First-principles data

[r²SCAN] NaLuBeSe3 (Cmcm): valence-band separation E_v1 − E_v2 = 0.00 eV
[r²SCAN] Na3Bi2ScO6 (C2/m): valence-band separation E_v1 − E_v2 = 0.85 eV
[r²SCAN+rVV10] Li3YTe3 (R-3, rhombohedral): valence-band separation E_v1 − E_v2 = 0.09 eV
[r²SCAN+rVV10] K2CuTaSe4 (Fddd): valence-band separation E_v1 − E_v2 = 0.00 eV
[r²SCAN+rVV10] PbPo (Fm-3m, cubic): valence-band separation E_v1 − E_v2 = 0.65 eV
[r²SCAN] Ca4AcO(BO3)3 (Cm, monoclinic): valence-band separation E_v1 − E_v2 = 0.29 eV
[r²SCAN] Sr7CaPt2O12 (R32, rhombohedral): valence-band separation E_v1 − E_v2 = 0.05 eV
[r²SCAN] Li2CdGeCl6 (R3, rhombohedral): valence-band separation E_v1 − E_v2 = 1.12 eV
[r²SCAN] Sr3Al2TiO8 (P-3m1): valence-band separation E_v1 − E_v2 = 0.29 eV
[r²SCAN] Rb5ErHfMo6O24 (R-3c, rhombohedral): valence-band separation E_v1 − E_v2 = 0.00 eV
[r²SCAN+rVV10] KTlZnCl6 (P312): valence-band separation E_v1 − E_v2 = 0.00 eV
[r²SCAN] KIn(TeO3)2 (Pnma, orthorhombic): valence-band separation E_v1 − E_v2 = 0.06 eV